First-principles data

rearranged amorphous InGaZnO4 with OH, then modified by adding 0.9 HF per nm², recoil ejection of F from the surface, single trajectory, F bonded to 1 surface Ga atom and 0.22 Å lower than the highest atom, given 5.699 eV of kinetic energy along the outward normal, 1.16 nm² supercell, T = 0 K by r²SCAN molecular dynamics (remark: the fragment may still share charge with the slab where its flight was stopped; a learned potential made the glass) → kinetic energy of the F along the normal (at 7.27 fs) 4.84 eV, kinetic energy of the F along the normal (at 15.44 fs) 3.62 eV, kinetic energy of the F along the normal (at 24.42 fs) 2.68 eV, kinetic energy of the F along the normal (at 33.42 fs) 2.11 eV, kinetic energy of the F along the normal (at 45.42 fs) 1.73 eV, kinetic energy of the F along the normal (at 57.42 fs) 1.52 eV